Computed values

compound & symmetry & case & method & remark & initial-state EB(defective) − EB(pristine) for Ge 2p, averaged over 3 atoms 3.0 Å from the defect center [eV] & initial-state EB(defective) − EB(pristine) for Ge 2p, averaged over 3 atoms 3.3 Å from the defect center [eV] & initial-state EB(defective) − EB(pristine) for Ge 2p, averaged over 5 atoms 4.2 Å from the defect center [eV] & initial-state EB(defective) − EB(pristine) for Ge 2p, averaged over 3 atoms 5.0 Å from the defect center [eV] \\
\hline
diamond-cubic germanium & #227 & Ga–Sb defect pair (Ga_Ge–Sb_Ge), 0 charge state, lattice parameters fixed at experimental values & r2SCAN meta-GGA & such values missed their lab check; one k-point can split like atoms by about 0.3 eV & -0.34 & 0.19 & -0.04 & -0.09 \\